Simulation summary

With r2SCAN meta-GGA, we obtain for Y2C3N6 in #12 an energy at which optical absorption first reaches 10 per micrometre of 4.120 eV, an optical reflectivity at a wavelength of 589 nm of 14.63 %, an optical constant n at 589 nm of 2.239, an absorption index k at 589 nm of 0.000, an optical constant n at 193 nm of 2.173 and an absorption index k at 193 nm of 1.403.
With DFT (PBEsol), we obtain for GaPdNiBa in #10 (SL with (m, n) = (1, 1)) a mean atomic volume of 21.9 Å³ per atom.
Calculations on ZnHf2 in #139 with vdW-DF3-opt1 yield an E_form of -0.18 eV per atom.
Calculations on RbBrCl2 in R-3m with mTASK yield a theoretical electronic band gap of 3.71 eV.